- Li2Ag2Cl3Br in R3m, (11-20) surface, 9.5 Å film: HSE06+D3(BJ) conduction band minimum below the vacuum level 3.41 eV
- TaMoN2 in P-3m1, point defect P(N) (site 2 of 2), 12.5% P doping: PBE lattice parameter along the a axis 5.938 Å, c 5.862 Å, mean dopant-site bond length (CN = 6) 2.364 Å, per-atom volume change ΔV/V0 6.642 %
- GaIn3O6 in Cm: PBE cell volume per atom 13.7 Å3/atom
- sulphohalite (Na6S2O8FCl), point defect Sr(Na), 1 out of 12: PBEsol (remark: doubtful) net μ_spin per cell 0.222 Bohr magnetons, maximum local spin moment 0.003 Bohr magnetons
- Li2AuGa in F-43m: r2SCAN (remark: doubtful: it includes the strain energy of another functional's geometry) ΔHf -0.53 eV/atom
- MgCdZn2O4 in Cm, (010) surface, 6.6 Å film: PBE+D3(BJ) ionization potential 5.77 eV
- Fe3Co2Ni in P-3m1: MEAM (force field) elastic stiffness coefficient c44 57.45 GPa, Poisson's ratio (Voigt–Reuss–Hill average) 0.355, polycrystalline longitudinal sound velocity 5.938 km s⁻¹, transverse sound velocity vt of the polycrystalline aggregate 2.812 km s⁻¹, θD^el 415.7 K
- (100)-oriented CoNiCu2 surface in I-4m2, 7.1 Å thin film: EAM (force field) surface formation energy 1.74 J m⁻²
- Be2CdZnTe3Se in Cm, (010) surface, 10.3 Å film: HSE06@PBE calculated bandgap energy 2.72 eV
- zinc-blende AlN, point defect Ge(Al), 1 out of 27: r2SCAN (remark: doubtful) net μ_spin per cell 0.332 Bohr magnetons, maximum local spin moment 0.002 Bohr magnetons
- TiIrSi2, (100)-oriented film, ~8 Å thick, indexed on the ordered crystal's axes, outermost Ir replaced by Ru: PBE work function Φ 4.68 eV
- InAl2Sb3 in P3m1, point defect Va(Al)^0 (site 2 of 2), supercell of 24 atoms: PBE average nearest-neighbor outward relaxation at the defect site -0.219 Å, largest displacement magnitude among host-lattice atoms 0.305 Å
- CoNi4Al5 in Cmmm: LDA net magnetization 0.00 μB per atom
- cubic SrTiO3 in Pm-3m, neutral O interstitial, 40-atom cell: r2SCAN net μ_spin per cell 2 Bohr magnetons, maximum local spin moment 1.044 Bohr magnetons
- Li4OI2 in I4/mmm, two-dimensional crystal, layer count 3: PBEsol+D3(BJ) ionization potential 6.00 eV
- (101)-oriented Bi2O2Se surface in I4/mmm, 7.4 Å thin film: PBEsol ionization potential 4.76 eV [measured: Bi2O2Se (I4/mmm): ionisation energy 5.1 eV (n-type, valence band level)]
- C15 CaAl2 in Fd-3m, neutral Ca-on-Al antisite, 24-atom cell: PBEsol average nearest-neighbor outward relaxation at the defect site 0.121 Å, largest displacement magnitude among host-lattice atoms 0.122 Å
- zinc-blende SiC, point defect Va(Si)^0, supercell of 54 atoms: BLYP+D3(BJ) calculated largest energy gap near the Fermi level 0.804 eV, calculated ε(lowest unoccupied) − ε(highest occupied) 0.000 eV [measured: undoped SiC (β (cubic, diamond-type), F-43m): band gap 2.2 eV]
- Ba2S3 in I41md, point defect Y(Ba) (5-fold site), 25% Y doping: r2SCAN (remark: doubtful) calculated largest energy gap near the Fermi level 0.298 eV
- (11-20)-oriented ZrWC surface in P3m1, 4.7 Å thin film: PBE avg. NN distance rNN 2.104 Å, geometric slab thickness excluding atomic radii 3.268 Å, separation of the closest pair of atoms 2.016 Å
- Pt3TeSe5 in P3m1: r2SCAN+D3(BJ) electronic DOS in a window of about ±0.4 eV centered on the Fermi energy 0.284 states/eV per atom
- VNiSi in P-62m, point defect Sb(Si) (next to 6 Ni and 3 V), 16.7% Sb doping: LDA (remark: not the ground state) electronic DOS in a window of about ±0.4 eV centered on the Fermi energy 1.002 states/eV per atom, degree of spin polarisation around EF 15.13 %, net μ_spin per cell 3.934 Bohr magnetons, maximum local spin moment 0.688 Bohr magnetons
- Ir4Pd2ZnCuB4 in P1: rSCAN (remark: doubtful: it includes the strain energy of another functional's geometry) ΔHf -0.30 eV/atom
- GaAlS3 in C2/m: PET-OMAD-S (machine-learned potential) ΔHf -0.88 eV/atom
- (001)-oriented ZrNi4As2 surface in P42/mnm, 5.6 Å thin film: SevenNet-0 (machine-learned potential) surface formation energy 1.40 J m⁻²
- (11-20)-oriented Pb2SnS2Se surface in P3m1, 4.3 Å thin film: HSE06@PBE conduction band minimum below the vacuum level 3.07 eV
- ZnS in P42/mnm, (001) surface, 15.2 Å film: r2SCAN avg. NN distance rNN 2.277 Å, geometric slab thickness excluding atomic radii 13.69 Å, separation of the closest pair of atoms 2.231 Å
- (0001)-oriented rh-In2O3 surface, 9.7 Å thin film: r2SCAN ionization potential 6.54 eV [measured: In2O3 (Ia-3): ionisation energy 8.15 eV]
- TiAlSi in Pm: MACE-MPA-0 (machine-learned potential) formation energy referenced to the Cmcm phases of TiSi2 and TiAl2 -3.133 meV/atom
- ordered Mg0.75Zn0.25O in Pm-3m, point defect Ag(Zn), 1 out of 4: HSE06 (remark: doubtful) net μ_spin per cell 0.000 Bohr magnetons, maximum local spin moment 0.000 Bohr magnetons
- (010)-oriented Ge5Si surface in Imm2, d_slab = 12.1 Å, hydrogen termination: r2SCAN conduction band minimum below the vacuum level 3.39 eV
- Si3AsP2, two-dimensional crystal: LDA enthalpy of mixing from the two-dimensional end members SiP and SiAs of the same structure type 4.179 meV/atom